DFT results

We ran GGA-PBEsol on MgCdHg2Se4 [P4mm] (on the lattice of MgCdHg2S4) and found that its density of states within about 0.2 eV of the Fermi level is 0.334 states/eV per atom. When CV2 [P-3m1] (-2.4% uniaxial strain along [0001]) is calculated with r²SCAN, the density of states within about 0.2 eV of the Fermi level is 0.438 states/eV per atom, the mean Fermi velocity is 2.405 10⁵ m/s, the energy relative to the unstrained cell is 9.120 meV/atom and the uniaxial stress, positive in tension is -11.43 GPa. We ran TM on ZrWS3Se [Pm] (+4.5% uniaxial strain along [001], other dimensions held) and found that its density of states within about 0.2 eV of the Fermi level is 0.663 states/eV per atom. We ran r²SCAN on P3-NaVS2 (remark: not the ground state; doubtful: the cells may be in different spin or electronic states, so their differences needn't come from the stated change) and found that its density of states within about 0.2 eV of the Fermi level is 0.451 states/eV per atom, its mean Fermi velocity is 0.698 10⁵ m/s and its largest spin moment on one atom is 1.861 μB. When SnSi2C3 [P3m1] is calculated with rev-vdW-DF2, the density of states within about 0.2 eV of the Fermi level is 0.266 states/eV per atom. When Nb2TiTa2C5 [R3m] is calculated with rSCAN, the density of states within about 0.2 eV of the Fermi level is 0.297 states/eV per atom. When NbWB2 [Amm2] is calculated with HSE, the density of states within about 0.2 eV of the Fermi level is 0.291 states/eV per atom and the mean Fermi velocity is 7.486 10⁵ m/s. We ran r²SCAN on LaOs2In2B [P4/mmm] and found that its density of states within about 0.2 eV of the Fermi level is 0.317 states/eV per atom.